DFT results

CaB<sub>2</sub>GeO<sub>6</sub> (R-3), Ga atom occupying a Ge lattice site, 1 in 4 by DFT-HSE06 => calculated largest spacing between adjacent energy levels near the Fermi level 6.270 eV, calculated ε(lowest unoccupied) − ε(highest occupied) 0.000 eV, net μ<sub>spin</sub> per cell 1 Bohr magnetons, highest spin moment of any atom 0.091 Bohr magnetons